crystal; case; functional; remark; magnitude of the electrostatic potential step across a lone α-In2Se3-type Al2Se3 layer on this lattice [V]
bilayer of α-In2Se3-type Al2Se3 (fourfold side down) sliding from AbBcA BcCaB to AbBcA CaAbC stacking; stacking written from the bottom layer up, anion sites capitalized; r2SCAN+rVV10; not checked against measurements; 1.949